Formula	Space group	Functional	Calculated bandgap energy [eV]
ZrTiS4	P2/m	M08-SO	3.45